Calculated properties

Compound; System; Theory; Remark; Spin-up minus spin-down s-electron count in the atomic PAW sphere [electrons]; p-electron spin moment of the atom within its PAW sphere [electrons]; Spin-up minus spin-down d occupation in the atom's PAW sphere [electrons]
amorphous InGaZnO4 (cooled at 270 K/ps); "Zn atom (neighbours O at 1.97, 1.99, 2.08, 2.11 and 2.27 Å; H at 1.83 Å; nearest metal Zn at 3.12 Å; 1.83 Å from the defect) at interstitial H (charge 0; as H on metal; nearest metals Zn at 1.8 Å, Ga at 2.0 Å, Zn at 2.7 Å, In at 3.1 Å and Ga at 3.1 Å)"; LAK on r2SCAN geometries; "a learned potential made the glass; the structure isn't a minimum in HSE06; this form is never the stable one in HSE06"; -0.012; -0.001; 0.066